{"compound": "amorphous multicomponent oxide with In, Ga and Zn cations in a mole ratio of 2:3:1", "system": "O atom (bonded to 1 In and 3 Ga; 3.35 Å from the defect) at interstitial H (charge +1; as a hydroxyl; nearest metals Ga at 2.4 Å, In at 2.4 Å, Zn at 2.5 Å, Ga at 2.6 Å and Ga at 2.9 Å)", "method": "DFT (r2SCAN)", "remark": "not checked against measurements; a learned potential made the glass; without the cell's charged background, about 0.2 eV higher per unit of positive charge; with the core hole its sign may differ", "ΔE_B(O 1s, initial state) with respect to the pristine-film O average [eV]": 0.73, "initial-state O 1s core-level shift (CLS) from the same atom's binding energy in the pristine structure [eV]": 0.10}
{"compound": "amorphous multicomponent oxide with In, Ga and Zn cations in a mole ratio of 4:2:3", "system": "O atom (bonded to 4 In; 3.17 Å from the defect) at interstitial H (charge +1; as a hydroxyl; nearest metals In at 2.6 Å, In at 2.7 Å, Zn at 2.9 Å, In at 3.2 Å and In at 3.3 Å)", "method": "DFT (r2SCAN)", "remark": "not checked against measurements; a learned potential made the glass; without the cell's charged background, about 0.2 eV higher per unit of positive charge; with the core hole its sign may differ", "ΔE_B(O 1s, initial state) with respect to the pristine-film O average [eV]": 0.52, "initial-state O 1s core-level shift (CLS) from the same atom's binding energy in the pristine structure [eV]": 0.08}
{"compound": "an SnS-type monolayer of GeSe", "system": "at +1% biaxial strain, in a form with the polar displacement turned along the zigzag axis, on the polar form's lattice", "method": "DFT (LDA)", "remark": "not checked against measurements", "energy referenced to the polar state [meV per 4-atom cell]": 25.80}
{"compound": "gaseous NHtBu⁺", "system": "singlet, rearranged, cation of: tert-butylaminyl radical", "method": "ωB97X-D3(BJ)", "shortest C–H distance [Å]": 1.096, "shortest C-C distance [Å]": 1.491, "shortest C–N distance [Å]": 1.292, "shortest N–H distance [Å]": 1.015}
{"compound": "bare (0001) face of ruthenium", "system": "trichloro(cyclopentadienyl)hafnium adsorbed on a full inhibitor layer of bis(dimethylamino)dimethylsilane (bound by SiMe2(NMe2)2 → SiC6H17N2* + ½ H2; 1.9 per nm²), less one molecule per cell,, supercell area of 1.57 nm²", "method": "transition-state theory on optB88-vdW//r2SCAN+rVV10", "remark": "not checked against measurements; with estimated vibrations", "Arrhenius activation energy of molecular desorption at 250 °C [eV]": 1.97, "log10 of the molecular desorption rate constant in s⁻¹ at 150 °C": -4.3, "log10 of the molecular desorption rate constant in s⁻¹ at 250 °C": 0.2, "log10 of the molecular desorption rate constant in s⁻¹ at 350 °C": 3.2}
{"compound": "interstitial Se inside the layer in free-standing monolayer MoSSe (Janus 2H)", "method": "hybrid DFT (HSE06)", "remark": "the same atoms are lower as another defect; not checked against measurements", "binding energy of the free neutral atom to the sheet (positive if bound) [eV]": -4.05}
{"compound": "a-SiN:H ([H] = 20 at.%, cell composition Si₄₄N₆₂H₂₆)", "system": "one HF molecule, passing through a ring of 9 Si and 9 N at one periodic cell's bottleneck, centred 1.58 Å from the nearest atom of the undisturbed structure, closest contact 1.40 Å between H of the gas and N of the glass", "method": "transition-state theory on r2SCAN+rVV10", "remark": "not checked against measurements; the glass is a bond-switching model; may hold only below about 10^-1 Pa; for the intact gas, which may also react with the glass; uncertain by an order of magnitude or more; a real film may be far more permeable", "decadic logarithm of the gas permeability coefficient in mol·m⁻¹·s⁻¹·Pa⁻¹ for that cell at infinite dilution and 25 °C": -13.9}
{"compound": "intermediate in the aqueous cleavage of the Si-O bond of Si(OH)-O at a corner of the cube Si8O12, whose other corners bear H (a cluster model of SiO2) by OH⁻", "system": "3 further explicit waters, etchant at 1 mol/L, associative path; at this point: adduct", "method": "B3LYP-D4/C-PCM", "Si–O_LG distance (LG: leaving group) [Å]": 1.765}